Within DFT (PBEsol), rhombohedral La₂YSc (R3m, No. 160) is found to have an E_f of 0.1 eV atom⁻¹. tetragonal BaPdCuGa₂ (P4/nmm, No. 129) was studied in HSE06 hybrid DFT (remark: doubtful: it includes the strain energy of another functional's geometry), where its E_f equals -0.5 eV atom⁻¹. tetragonal MoNi₂Cu (P4/mmm, No. 123) was studied in r2SCAN-L (remark: doubtful: it includes the strain energy of another functional's geometry), where its E_f equals 0.0 eV atom⁻¹. Within HSE06 hybrid DFT, triclinic ZnGa₂S₂Te₂ (P1, No. 1) is found to have an E_f of -0.6 eV atom⁻¹. CrIrNi (P21/m) was studied in HSE06 hybrid DFT (remark: doubtful: it includes the strain energy of another functional's geometry), where its E_f equals 0.3 eV atom⁻¹. Within DFT-LDA, orthorhombic SrLaCuS₃ (Cmcm, No. 63) (remark: doubtful: it includes the strain energy of another functional's geometry) is found to have an E_f of -1.8 eV atom⁻¹. Within HSE06 hybrid DFT, orthorhombic Mg₅S₃TeSe (Imm2, No. 44) is found to have an E_f of -1.4 eV atom⁻¹. Within r2SCAN meta-GGA, monoclinic MgZn₃Hf₄N₈ (C2, No. 5) is found to have an E_f of -1.3 eV atom⁻¹. rhombohedral Ge₂O₃ (R3̄, No. 148) was studied in r2SCAN+rVV10, where its E_f equals -1.7 eV atom⁻¹. trigonal SrAg₂SeTe (P3m1, No. 156) was studied in HSE06 hybrid DFT, where its E_f equals -1.0 eV atom⁻¹. Within GAM, monoclinic AgNb₃O₈ (Cm, No. 8) (remark: doubtful: it includes the strain energy of another functional's geometry) is found to have an E_f of -2.0 eV atom⁻¹. tetragonal ZrTi₂Mn (P4/mmm, No. 123) was studied in DFT (PBEsol), where its E_f equals -0.1 eV atom⁻¹.